## monoclinic ThHfN₂Te (#11)
r²SCAN shifted to the HSE06 gap results
zero-frequency electronic refractive index: 2.78
optical permittivity ε_opt: 7.72
refractive index at 589 nm: 3.03
long-wavelength refractive-index anisotropy: 0.180
birefringence Δn at 589 nm: 0.250
absorption threshold for vertical transitions at α = 1 μm⁻¹: 2.78 eV

## tetragonal ZrAg₂Zn (#99)
r²SCAN results
minimum silver–zinc bond distance d_min: 2.70 Å
closest Ag–Ag contact distance: 2.86 Å
minimum zirconium–zinc bond distance d_min: 2.87 Å

## Cs3Ce2PuTe6 (C2/m)
r²SCAN+rVV10 shifted to the HSE06 gap results
index of refraction at 589 nm for light polarized perpendicular to the ab-plane: 2.25
RI at 589 nm (along b): 2.41
refractive index at 589 nm in a direction 3° from the a axis: 2.43

## KSrNpO4 (I4mm)
r²SCAN results
magnitude of the spin contribution to the neptunium magnetic moment in the presence of SOC: 1.62 μ_B
net spin magnetisation including spin-orbit coupling: 1.91 μB per formula unit